Computed values

Formula, Space group, System, Method, Remark, Result, lab value
B2NP, "P3m1, trigonal", -, GGA-PBE, -, unit-cell edge length a 2.898 angstrom; lattice constant c 4.873 angstrom; calculated density 3.120 g/cm³; nearest-neighbor distance averaged over all atoms 1.700 angstrom; average nearest-neighbor distance around P (CN = 4) 1.885 angstrom, -
α-SnO, P4/nmm, "sheet, 5 layers", PBE+D3(BJ), -, E_vac − E_CBM 4.00 eV, "SnO (P4/nmm): electron affinity = 3.8 eV (printed film about 4 nm thick, UPS)"
monoclinic lanthanum borate, -, "(010) surface, 5.1 Å film", DFT-LDA, doubtful: it includes the strain energy of another functional's geometry, surface energy σ 1.23 J m-2, -
W3GeSi5, "Fmm2, orthorhombic", "(100) surface, 9.1 Å film", GGA-PBEsol, -, nearest-neighbor distance averaged over all atoms 2.525 angstrom; distance between the top and bottom atomic planes of the slab 7.319 angstrom; smallest interatomic separation 2.491 angstrom, -
Ti2RuAl, "P4/mmm, tetragonal", "substitutional Ga impurity at the Al site, 25% Ga", vdW-DF-C09, "doubtful: the average over energy may be far from the value at the Fermi level itself, and can even change the other way", DOS within ~0.4 eV of EF 0.813 states/eV per atom, -
YIn2Cu3O6, C2/m, -, GGA-PBEsol, -, E_form -1.59 eV per atom, -
alpha-cristobalite silicon dioxide, "P41212, tetragonal", "(100) surface, 5.0 Å film", revTPSS, doubtful: it includes the strain energy of another functional's geometry, surface energy σ 0.65 J m-2, "SiO2 (amorphous): mean surface energy = 0.259 J/m² (296 K, heat of solution)"
Sn2GeSiO8, "Cmm2, orthorhombic", "neutral O vacancy defect (site 4 of 4), 24-atom cell, from the pure elements", SCAN, doubtful: it includes the strain energy of another functional's geometry, E_f 4.74 eV, -
CoPtNi2Si4, "P21/m, monoclinic", "(100) surface, 7.7 Å film", GGA-PBE, -, DOS within ~0.2 eV of EF 0.468 states/eV per atom, -
Pb3SSeTe, "P3m1, trigonal", -, PET-OMAD-S (machine-learned potential), -, E_form -0.47 eV per atom, -
Ge2P2Te, "P-3m1, trigonal", -, PET-OMAD-S (machine-learned potential), doubtful: it includes the strain energy of another functional's geometry, E_form 0.10 eV per atom, -
ZrWO4, F222, -, GGA-PBE, -, unit-cell edge length a 5.714 angstrom; b-axis lattice constant 5.715 angstrom; lattice constant c 9.576 angstrom; calculated density 7.200 g/cm³; nearest-neighbor distance averaged over all atoms 2.034 angstrom; average nearest-neighbor distance around Zr (CN = 6) 2.122 angstrom, -